amorphous SiO2 with 4.1 OH per nm², reaction O-H* + O-AlMe2* → (O)2AlMe* + CH4 (later ligand exchange; following O-H* + AlMe3 → O-AlMe2* + CH4; the grafted Al is bonded to one O and one OH of the surface), 1.45 nm² cell
functional: ωB97M-V//r2SCAN+rVV10 with a CCSD(T) cluster correction
remark: not checked against measurements; one patch of a glass that a learned potential made
reaction energy with products at infinite separation: -0.71 eV
ΔE$_{rxn}$ (adsorbed products, before desorption): -1.05 eV
desorption energy of the gaseous product: 0.33 eV

a-InGaZnO (In:Ga:Zn = 4:1:1), Zn atom (bonded to 5 O; to 4 O without the defect; 2.64 Å from the defect) at interstitial H (charge -1; as a hydroxyl; nearest metals In at 2.5 Å, Zn at 2.6 Å, In at 2.7 Å, In at 2.7 Å and In at 3.0 Å)
functional: LAK on r2SCAN geometries
remark: such values missed their lab check; a learned potential made the glass; it may ionize in a larger cell; metals trap two of the electrons, and in HSE06 such forms are almost never as stable as charge +1
⁶⁷Zn quadrupole coupling constant (C_Q): -24.0 MHz

the reaction H2* → 2 H* on Ir(111) precovered with 16.5 Si per nm², 1.03 nm² cell
functional: r2SCAN+rVV10//rev-vdW-DF2
remark: the same calculation in rev-vdW-DF2 missed its lab check on clean surfaces' barriers; the layer has a lower arrangement that the search missed; the layer is metastable; the clean surface's value is doubtful; it binds differently on the clean surface
transition-state energy relative to that on the clean surface, both referenced to the gas phase: 0.75 eV

bond scission of adsorbed OSiO that gives SiO* and O* on rhodium (111)
functional: r2SCAN+rVV10//rev-vdW-DF2
remark: not checked against measurements; the slab's lower magnetic state isn't used
reaction energy for separately adsorbed reactants and products: 0.01 eV

adsorbate-free Ru(0001), C atom (bonded to 3 C and Ru; one of 2 alike) of intact adsorbed Ru(EtCp)2, surface coverage 0.99 nm⁻²
functional: r2SCAN+rVV10
remark: at best metastable, as a reacted form is lower
shortest C–C bond length: 1.43 Å
d$_{max}$(C–C): 1.50 Å
d(C–Ru): 2.18 Å
vertical distance above the highest heavy atom of the adsorbate-free surface: 5.4 Å

aqueous conversion of [CuF(OH)(H2O)3] (square pyramidal, doublet) to [CuF(OH)(H2O)2] (square planar, doublet), balancing H2O in the liquid state
functional: PBE0-D3(BJ)/SMD//B3LYP-D4 with no outer waters
remark: not checked against measurements
ΔG⦵ at 25 °C: -3.1 kJ/mol

zinc-blende InP [F$\bar{4}$3m, #216], Ta replacing In, q = +2, no scattering by free electrons or holes
functional: r2SCAN + T-matrix and Boltzmann transport
remark: this method missed its lab check on dopants that give free carriers; the defect's scattering is probably a little low
defect density threshold for 10% suppression of κ$_{ph}$ at T = 300 K: 3.6e+18 cm⁻³
defect density threshold for 50% suppression of κ$_{ph}$ at T = 300 K: 4.8e+19 cm⁻³

gas-phase electron-impact dissociative ionization CHClBr$_{2}$ + e⁻ → H⁺ + CClBr$_{2}$ + 2e⁻
functional: CCSD(T)//ωB97X-D3(BJ)
thermodynamic threshold (T = 0 K): 17.57 eV

clean Ge(001)-(2×1) surface, ε$_{xx}$ = ε$_{yy}$ = −3.0%, reaction BH3(g) → BH2* + H* (dissociative adsorption) at the two atoms of one dimer (bare Ge and bare Ge), surface cell area 2.41 nm²
functional: HSE06-D3(BJ)//r2SCAN+rVV10
remark: not checked against measurements
E$_{ads}$ before reaction (negative = bound): -1.42 eV

gaseous RuO3, name: ruthenium trioxide
functional: binary-encounter-Bethe (BEB) theory on Hartree-Fock orbitals with an ωB97M-V threshold
remark: not checked against measurements; Hartree-Fock's electronic state may differ from DFT's
ionization rate constant K$_{iz}$ for Maxwellian electrons at T$_{e}$ = 2 eV: 5.4e-17 m³/s
ionization rate constant K$_{iz}$ for Maxwellian electrons at T$_{e}$ = 3 eV: 6.1e-16 m³/s
ionization rate constant K$_{iz}$ for Maxwellian electrons at T$_{e}$ = 5 eV: 5.4e-15 m³/s
ionization rate constant K$_{iz}$ for Maxwellian electrons at T$_{e}$ = 10 eV: 3.6e-14 m³/s

5-atom Au cluster on the clean buckled-dimer Si(100)-p(2×2) surface, prior to any reaction with the substrate
functional: DFT-PBEsol
remark: the same calculation in r2SCAN+rVV10 missed its lab check
energy of the heaped or upright form less the flat-lying form: 1.21 eV

zircon (ZrSiO$_{4}$), oxygen divacancy, charge 0, atom: O with 1 Si at 1.64 Å and 2 Zr at 2.14 to 2.21 Å, 2.4 Å from the defect
functional: r2SCAN ΔSCF
remark: such values missed their lab check
E$_{B}$(O 1s) − E$_{B}$(O 1s, perfect crystal): 0.11 eV
initial-state component of the oxygen 1s XPS chemical shift, referenced to the defect-free host: 0.24 eV
final-state term of the O 1s CLS (referenced to the defect-free bulk): -0.13 eV

sapphire (Al$_{2}$O$_{3}$), Zn replacing Al, charge 0, spin 1/2, about C1 symmetry, nucleus: Zn with 6 O at 1.92 to 2.12 Å, part of the defect, 2.08 Å from the atom with the most spin
functional: r2SCAN on HSE06 geometries
remark: the isotropic part lacks core polarization
a$_{iso}$(⁶⁷Zn): -47.0 MHz
b(⁶⁷Zn) (hyperfine convention A∥ = a + 2b): 17.8 MHz

gas-phase EI fragmentation pathway SiH(NH$_{2}$)$_{2}$ + e⁻ → [SiH(NH$_{2}$)]⁺ + NH$_{2}$ + 2e⁻
functional: ωB97M-V//ωB97X-D3(BJ)
remark: not checked against measurements
thermodynamic threshold (T = 0 K): 11.14 eV

H$_{3}$PO$_{4}$ + SiH(SiH$_{3}$)$_{3}$ → Si(SiH$_{3}$)$_{3}$(OP(O)(OH)$_{2}$) + H$_{2}$ in water, pure water as a continuum only, non-dissociated solutes at 1 mol/L
functional: r2SCAN-D4/SMD//B3LYP-D4
remark: checked against only a few measurements
Δ$_{r}$G(25 °C): -34.5 kJ/mol

Co(0001) with adsorbed CCHCHCHC
functional: r2SCAN+rVV10//rev-vdW-DF2
remark: the same calculation in rev-vdW-DF2 missed its lab check
reaction energy of formation from gaseous CH$_{4}$ and gaseous H$_{2}$: 6.22 eV

H transfer to the surface (AlH(CH$_{3}$)$_{2}$F* → Al(CH$_{3}$)$_{2}$F* + H*) on the Al-terminated RuAl(100) slab with a preadsorbed F layer of 13.0 atoms nm⁻², 1.07 nm² surface supercell
functional: r2SCAN+rVV10//rev-vdW-DF2
remark: the same calculation in rev-vdW-DF2 missed its lab check on clean surfaces' barriers; the layer rearranges into a higher form than its reference, and a lower one may exist; an adsorbed state may be short-lived; the surface itself rearranges; no saddle, and the path may rise further
ΔE from the separately adsorbed products to the top of the proposed path: 0.81 eV

pristine NiSi(010) in the Pnma setting with b as the smallest lattice parameter, surface Si atom (bonded to 4 Ni, and to O of the adsorbate; 0.1 Å above the adsorbate-free surface's top heavy atom) beside adsorbed atomic O, surface coverage 0.89 nm⁻²
functional: r2SCAN on r2SCAN+rVV10 geometries
remark: the thin slab distorts; the surface is metastable, as it has a lower form; a bond of the surface opens
ground-state Bader charge of Si: 1.13 e
QTAIM charge of Si in the presence of the core hole, including the hole's charge: 0.49 e

a-InGaZnO (In:Ga:Zn = 1:1:2), O atom (neighbours Ga at 1.87 Å (which has 3 O), Zn at 1.97 Å (4 O), In at 2.16 Å (5 O), Zn at 2.32 Å (5 O); 3.04 Å from the defect) at an O vacancy (charge +1; the missing O was bonded to 2 Ga and 1 Zn; nearest metals Ga at 1.6 Å, Ga at 2.0 Å, Zn at 2.3 Å, Zn at 3.5 Å and Ga at 3.6 Å)
functional: LAK on r2SCAN geometries
remark: a learned potential made the glass; this form is never the stable one in HSE06
s-projected atomic spin population (PAW sphere): 0.005 electrons
α minus β p-electron population in the atom's PAW sphere: 0.067 electrons

c-In$_{2}$O$_{3}$, In vacancy complexed with H in an interstitial position, charge -2, on the In site with 6 O at 2.13 to 2.23 Å, atom: O with 1 H at 0.99 Å and 3 In at 2.21 to 2.32 Å, 1.0 Å from the defect
functional: PBEsol ΔSCF on r2SCAN geometries
remark: such values missed their lab check
E$_{B}$(O 1s) − E$_{B}$(O 1s, perfect crystal): 0.65 eV

bulk Si (Fd-3m) containing Sb_Si defects at a site fraction of 0.463% (2.3×10²⁰ cm⁻³), without spin-orbit coupling, periodic arrangement of neutral dopant atoms, undoped bulk r2SCAN cell dimensions
functional: LAK on r2SCAN geometries
remark: the same calculation in HSE06 missed its lab check
calculated E$_{g}$(doped) − E$_{g}$(undoped), taken between host-like band edges: -0.012 eV

clean Si-Co-Si trilayer-terminated CoSi$_{2}$(111), Cl atom (bonded to Si and Co of the surface) of reacted InCl3 (split into Cl2In (on Co and Si) and Cl (on Co and Si)), surface coverage 0.91 nm⁻²
functional: RPBE ΔSCF on r2SCAN+rVV10 geometries
remark: not checked against measurements; other products may be lower
Cl 2p3/2 CLS vs. In-bonded Cl in gas-phase InCl$_{3}$ (WF of the adsorbate-free surface added): -1.97 eV

Sb substituting for Si at the coincidence interface of B20 CoSi(001) with Ta-terminated WC-type TaN(0001), one impurity atom per 1.54 nm², near-coincidence match of 8:21 surface cells, in-plane rotation 0°, misfit accommodated by straining TaN -0.5% and -1.5%
functional: DFT-r2SCAN
remark: not checked against measurements; an idealized interface, with no sites tried inside the TaN; the host has moments that may be an artifact; the interface was relaxed in a higher electronic state; the conductor would break within itself first
E$_{seg}$^FS, substitutional solute from bulk CoSi to the CoSi fracture surface (negative = bound): -3.12 eV

bare TiN(100), reaction TiCl4 → TiCl3* + Cl* at a full inhibitor layer of acetic acid (bound by AcOH → C2H3O2* + ½ H2; 5.6 per nm²), less one molecule per cell,, 1.78 nm² cell, gas at 10 Pa
functional: transition-state theory on r2SCAN+rVV10
remark: not checked against measurements; from a constrained structure, not a true saddle; the product can fall back, so it assumes a further step that takes 1 s; with estimated vibrations
log10 of the site-normalized net reaction rate in s⁻¹ at 150 °C, with competing channels neglected: -3.6
log10 of the site-normalized net reaction rate in s⁻¹ at 250 °C, with competing channels neglected: -2.8
log10 of the site-normalized net reaction rate in s⁻¹ at 350 °C, with competing channels neglected: -2.2